DFT results

Compound & System & Theory & Remark & ¹⁷O C_Q [MHz] \\
\hline
amorphous InGaZnO₄ generated with a cooling rate of 270 K/ps & O atom (bonded to 1 Ga and 3 Zn at 1.89 to 2.14 Å), defect-free quenched configuration #5 & r2SCAN with semicore states & such values missed their lab check; a learned potential made the glass & -3.28 \\